First-principles data

We ran r2SCAN meta-GGA on Fe2La2O3S2 in I4/mmm (at a temperature of 300 K) and found that its lattice thermal conductivity (a) is 4.9 W/(m K), its lattice thermal conductivity (b) is 4.9 W/(m K) and its lattice thermal conductivity (c) is 1.5 W/(m K).

When wurtzite-stannite Ag2GeS4Zn is calculated with r2SCAN meta-GGA, the electron Frohlich coupling is 0.414, the electron polaron binding is 14 meV, the electron polaron mass is 0.21 m_e, the hole Frohlich coupling is 0.933, the hole polaron binding is 33 meV and the mean longitudinal polar phonon is 34 meV.

We ran r2SCAN meta-GGA on AgBaS3Y in Cmcm (at a temperature of 600 K) and found that its median free path (heat carriers) is 6.4 nm, its median speed (heat carriers) is 2.2 km/s and its median lifetime (heat carriers) is 3.6 ps.

When electrons in Zn3Al2SeS5 in R3 is calculated with HSE06 + spin-orbit coupling, the highest power factor over relaxation time (with a coefficient of at least 100 microvolt per K, 300 K) is 1.9 ×10¹⁰ W/(m K² s) and the highest power factor over relaxation time (with a coefficient of at least 100 microvolt per K, 600 K) is 6.0 ×10¹⁰ W/(m K² s).

We ran r2SCAN meta-GGA on Ga3O14Si2Sr3Ta in P321 and found that its highest polar longitudinal frequency is 1034 cm-1.

When mobile holes (h⁺) in vaterite-type BO3Y in C2/c is calculated with HSE06 + spin-orbit coupling, the Seebeck coefficient at 600 K (doping 1e+18 per cm³) is 795 μV/K, the Seebeck coefficient at 600 K (doping 1e+19 per cm³) is 596 μV/K, the Seebeck coefficient at 600 K (doping 1e+20 per cm³) is 398 μV/K and the Seebeck coefficient at 600 K (doping 1e+21 per cm³) is 200 μV/K.

We ran HSE06 + spin-orbit coupling on mobile holes (h⁺) in AsCuGa2S2 in I-4m2 and found that its highest power factor over relaxation time (with a coefficient of at least 100 microvolt per K, 300 K) is 13 ×10¹⁰ W/(m K² s).

When AsTe in C2 is calculated with r2SCAN+rVV10, the polar well depth upper bound is 27.2 meV/atom and the non-polar reference's energy above the crystal is 27.2 meV/atom.

We ran r2SCAN+rVV10 on Al2Se2S in C2/m (at 600 K) and found that its lattice thermal conductivity (b) is 3.8 W/(m K).

When mobile holes (h⁺) in Ag2GeTe3 in Cc is calculated with r2SCAN + spin-orbit coupling (remark: The undoped crystal's own electrons and holes change the coefficient by 10 μV/K or more up to 10¹⁹ per cm³ at 300 K, up to 10¹⁹ at 600 K and up to 10²⁰ at 900 K, and the second set's often at heavier doping and lower temperature too. Those values, of which some even have their sign reversed, hang on the gap, and on giving electrons and holes the same relaxation time. r2SCAN usually makes a gap too narrow. HSE06 gives these bands a gap of 0.27 eV), the Seebeck coefficient at 300 K (doping 1e+18 per cm³) is 47 μV/K, the Seebeck coefficient at 300 K (doping 1e+19 per cm³) is 206 μV/K, the Seebeck coefficient at 300 K (doping 1e+20 per cm³) is 107 μV/K and the Seebeck coefficient at 300 K (doping 1e+21 per cm³) is 37 μV/K.

We ran HSE06 + spin-orbit coupling on electrons in the conduction band of delafossite CuN2Nb and found that its highest power factor over relaxation time (with a coefficient of at least 100 microvolt per K, 300 K) is 12 ×10¹⁰ W/(m K² s) and its highest power factor over relaxation time (with a coefficient of at least 100 microvolt per K, 600 K) is 45 ×10¹⁰ W/(m K² s).

We ran r2SCAN meta-GGA on Sc2P3N7 in P-421m and found that its rms displacement along one axis at 298 K (Sc) is 0.068 Å, its rms displacement along one axis at 298 K (P) is 0.051 Å and its rms displacement along one axis at 298 K (N) is 0.069 Å.